tetragonal TaRu(101)/trirutile MgSb$_2$O$_6$(100) junction by r²SCAN+rVV10 -> shortest film–substrate distance 2.06 angstrom, interface dipole potential step ΔV -1.36 eV
Im-3m Na(100) on Fm-3m NbC(100) by r²SCAN+rVV10 -> work of separation (WoS) 0.781 J m-2, shortest film–substrate distance 2.46 angstrom, contact potential difference (CPD) -1.07 eV
cubic HfO$_2$(111)/4H-CdBr$_2$(0001) [4H polytype] heterojunction by r²SCAN+rVV10 with HSE06 band edges -> valence-band edge of the film above that of the substrate -0.0833 eV, conduction-band edge of the film above that of the substrate 1.46 eV
hexagonal MgTe(11$\bar{2}$0)/kesterite-type Cu$_2$ZnSnS$_4$(001) junction by r²SCAN+rVV10 -> work of separation (WoS) 0.695 J m-2, shortest film–substrate distance 2.38 angstrom, interface dipole potential step ΔV 1.22 eV
δ-molybdenum mononitride (space group P6$_3$mc), partner: Mg(0001), face: (0 0 1) by a learned potential, on a structure that it relaxed and DFT didn't -> work of adhesion to Mg(0001) from a machine-learning potential (structure relaxed with the potential, not with DFT) 4.36 J m-2
cubic GaAs(110)/triclinic Te$_3$SeO$_8$(001) heterojunction by r²SCAN+rVV10 with HSE06 band edges -> valence-band edge of the film above that of the substrate 2.02 eV, conduction-band edge of the film above that of the substrate -0.596 eV
face-centered cubic Ag(111) deposited on cubic GaP(110), lattice match 3 by r²SCAN+rVV10 with HSE06 band edges (remark: this method failed a lab check: a barrier's change between two metals on one substrate) -> electron injection barrier 1.35 eV, hole injection barrier 0.858 eV [experiment: Ag on GaP: Schottky barrier for electrons = 1.2 eV (300 K, n-type, chemically etched surface, photoresponse)]
tetragonal Ba$_2$ZrO$_4$(001)/cubic GaSb(110) heterojunction by r²SCAN+rVV10 with HSE06 band edges -> valence-band edge of the film above that of the substrate -0.595 eV, conduction-band edge of the film above that of the substrate 3.40 eV
Ba2PdO3 (space group Immm) by r2SCAN -> E$_{form}$ -2.20 eV atom⁻¹
Os(0001) contact to ML phosphorene by r²SCAN+rVV10 with HSE06 band edges (remark: the sheet didn't stay whole; this method failed a lab check: a barrier's change between two contacts, against spectra) -> electron injection barrier 0.427 eV, hole injection barrier 1.09 eV
cubic MgPd(100)/tetragonal Sr$_4$As$_2$O(001) junction by r²SCAN+rVV10 -> shortest film–substrate distance 2.62 angstrom, interface dipole potential step ΔV 2.27 eV
Fm-3m K2S(110) on R-3c Al2O3(01-12) by r²SCAN+rVV10 with HSE06 band edges -> valence-band edge of the film above that of the substrate 1.88 eV, conduction-band edge of the film above that of the substrate -2.96 eV
monolayer GaS on ZrN(100) by r²SCAN+rVV10 with HSE06 band edges (remark: the sheet didn't stay whole; this method failed a lab check: a barrier's change between two contacts, against spectra) -> electron injection barrier 0.576 eV, hole injection barrier 2.70 eV
GaN with an amorphous Pr$_{0.8}$Al$_{0.2}$O$_{1.5}$ overlayer by r²SCAN with hybrid band edges (remark: a learned potential made the glass; this method failed a lab check: barrier for electrons; 4f levels left out) -> conduction-band edge of the insulator above that of the semiconductor 1.41 eV
delafossite PtCoO$_2$(01$\bar{1}$2)/orthorhombic CaSO$_4$(100) junction by r²SCAN+rVV10 -> shortest film–substrate distance 2.00 angstrom, interface dipole potential step ΔV -0.0746 eV
rhombohedral GeSb$_2$Te$_4$(0001)/ferroelectric orthorhombic HfO$_2$(100) heterojunction by r²SCAN+rVV10 with HSE06 band edges -> valence-band edge of the film above that of the substrate 3.83 eV, conduction-band edge of the film above that of the substrate -1.98 eV